DFT results

formula & system & theory & remark & (0/-2) charge transition level above the a-InGa$_3$Zn$_2$O$_8$ VBM [eV] & E$_c$ − E(0/-2), amorphous InGa$_3$Zn$_2$O$_8$ [eV] & (0/-2) charge transition level above the a-Al$_2$O$_3$ VBM [eV] & E$_c$ − E(0/-2), amorphous Al$_2$O$_3$ [eV] \\
\hline
extra O atom at an interstitial site near the amorphous Al$_2$O$_3$/amorphous InGa$_3$Zn$_2$O$_8$ interface & d = 4.4 Å into a-InGa$_3$Zn$_2$O$_8$ (interface 1), coordination 1 In + 2 O for charge +2 and 1 Ga + 1 In + 1 Zn for charge -2 & HSE06 & one site in one model; the defect moves or rebonds away from this site; its depth differs with its charge; this method missed its lab check & 1.65 & 1.21 & 1.42 & 4.02 \\